At the r²SCAN level, the (110) surface plane of Hf₂TaNi [P4/mmm] (t_film = 6.6 Å) shows a mean distance to the closest neighbouring atom of 2.703 Å, a distance between the top and bottom atomic planes of the slab of 4.453 Å and a minimum distance between any two atoms of 2.560 Å. According to GGA-PBEsol, Na₂MnP₂O₇ [P1̄] has a largest local spin magnetic moment μ_spin of 4.299 μB.